Computed values

Task: estimate the rev-vdW-DF2 result for HCHO(ads) on CO-precovered Ir(111) with a CO areal density of 7.8 × 10^14 cm⁻² (simulation cell of 1.03 nm² in the surface plane) (remark: the layer rearranges into a higher form than its reference, and a lower one may exist).
Answer: total net Bader charge summed over the adsorbate atoms -0.42 e, Δφ on adsorption -0.06 eV and highest harmonic vibrational frequency of the adsorbate 2938 cm^-1